ZnWN2 [P63/mmc] (temperature: 300) was studied in self-consistent phonons (a learned potential corrected by r²SCAN, on DFT's structure as the potential relaxed it when warm), where its lowest static frequency in the superlattice at 300 K by SCPH in a potential corrected to r2SCAN equals 24 cm⁻¹, its static frequency of the softest mode that doubles the cell at 300 K by SCPH in a potential corrected to r2SCAN equals 24 cm⁻¹, its static frequency of the lowest optical mode at Γ at 300 K by SCPH in a potential corrected to r2SCAN equals 37 cm⁻¹, its anharmonicity σ at 300 K by SCPH in a potential corrected to r2SCAN equals 0.16, its volume at 300 K by SCPH in a potential corrected to r2SCAN equals 10.03 Å³ per atom and its vibrational free energy at 300 K by SCPH in a potential corrected to r2SCAN equals 42.1 meV per atom.
Within HSE06, BiCdO3 [R3] is found to have a calculated least direct gap of 1.91 eV.
Within r²SCAN+rVV10, Mn₂RbPSe [I4mm] is found to have a magnetic moment of 0.00 μB/atom.
Within r2SCAN, rock-salt ZrS [Fm-3m] is found to have a formation energy of -1.57 eV/atom.
scandium(III) chloride [R3̄] was studied in rev-vdW-DF2, where its magnetic moment equals 0.00 μB/atom.
NbO2(ClO2) [Pc] was studied in r²SCAN+rVV10, where its density equals 3.68 g/cm³, its energy above competing phases equals 229 meV/atom and its cohesive energy equals 4.78 eV/atom.
PbBrCl3 [C2/m] was studied in r²SCAN, of the electrons alone, at long wavelengths, where its birefringence equals 0.592 and its refractive index equals 2.104.
Within r2SCAN, magnesium indium selenide [P1̄] is found to have a formation energy of -0.94 eV/atom.
AuKTe [Pmma] was studied in HSE06, where its calculated band gap equals 2.11 eV.
SnIn₇Ca [Cm] was studied in r²SCAN, for the best-conducting or the mean polarisation, where its energy of the lowest plasmon for the best-conducting or the mean polarisation equals 11.57 eV.
Within r2SCAN, HfTiN [Cmmm] is found to have a magnetic moment of 0.00 μB/atom.
gallium oxide chloride [Pca2₁] was studied in r²SCAN+rVV10, where its lowest optical vibration at Γ equals 28 cm⁻¹ and its highest vibration at Γ, with the longitudinal shift equals 735 cm⁻¹.
Co₃MnScSi [P3m1] was studied in r2SCAN, where its largest atomic moment equals 3.13 μB, its magnetisation equals 0.80 T, its size of the spin polarisation at Fermi level equals 100 % and its lead of parallel spins over the best other order equals 38.5 meV per magnetic atom.
InNaSi₂As₄ [I4̄] was studied in r²SCAN+rVV10, where its volume equals 24.2 Å³/atom.
Lu₂Li₃Te₄ [R3̄m] was studied in r²SCAN+rVV10, from the optical spectrum, where its plasma energy of the free electrons equals 2.87 eV.
Within HSE06 with spin-orbit coupling, SnNaTeI [Pmm2] is found to have a calculated band gap of 0.54 eV.
Within r2SCAN, Pb₃Ba₄O₁₀ [Cmce] is found to have a volume of 16.6 Å³/atom.
Within r²SCAN+rVV10, Mg₇Sr₂As₆ [P3̄m1] is found to have a density of 3.75 g/cm³, an energy above competing phases of 11 meV/atom and a cohesive energy of 3.35 eV/atom.
GaHgF₄ [P1̄] was studied in HSE06, on the structure from r²SCAN, of the electrons alone, at long wavelengths, where its birefringence in HSE06 equals 0.200 and its refractive index in HSE06 equals 1.615.
Within r2SCAN, Cu₂KSi [R3̄m] is found to have a resistivity at 300 K of a square wire 8 nm wide in r2SCAN of 19.1 μΩ cm.
Ti₃CSb [Cmcm] (wavelength: 633, thickness: 10) was studied in PBEsol, from the optical spectrum, where its plasma energy of the free electrons equals 2.96 eV.
Within r2SCAN, zinc-blende AlP [F-43m] is found to have a magnetic moment of 0.00 μB/atom.
Within r2SCAN, TlSrGe [P3m1] is found to have a magnetic moment of 0.00 μB/atom.
Within HSE06, HfMgAc₂O₆ [P2₁/c] (remark: without LO-TO splitting) is found to have a highest zone-center phonon of 782 cm-1.
Within r2SCAN, CuSeS [Pmn2₁] is found to have a formation energy of -0.14 eV/atom.
CuSm₂RbSe₄ [Cmcm] was studied in HSE06 (remark: 4f levels left out), where its calculated least direct gap equals 1.80 eV.
Sc₃LiC₄ [Immm] was studied in r²SCAN, from the Fermi surface, where its mean plasma frequency equals 3.36 eV.
Within r²SCAN+rVV10, GaHgBSe₄ [I4̄] is found to have a volume of 23.4 Å³/atom.
indium(I) tetrafluoroborate [Cmcm] was studied in r²SCAN+rVV10, where its density equals 3.72 g/cm³, its energy above competing phases equals 8 meV/atom and its cohesive energy equals 4.81 eV/atom.
Zr2B2S [P-6m2] was studied in r2SCAN, where its phonon-limited resistivity at 300 K along the best direction in r2SCAN equals 13.79 μΩ cm.
Mg₂CaAs₂ [P3̄m1] was studied in r2SCAN, where its hole mass in the heaviest direction equals 1.04 mₑ, its holes' distance to the next band at their edge equals 0.14 eV, its electrons' least distance to the next band, among the states near their edge equals 1.09 eV, its holes' least distance to the next band, among the states near their edge equals 0.06 eV, its distance from the electrons' edge to the other spin's equals 0.00 eV and its distance from the holes' edge to the other spin's equals 0.00 eV.
Within linear response in PBEsol, with spin-orbit coupling, Th2PdC2 [I4/mmm] is found to have an electron-phonon coupling λ, with spin-orbit coupling of 0.30.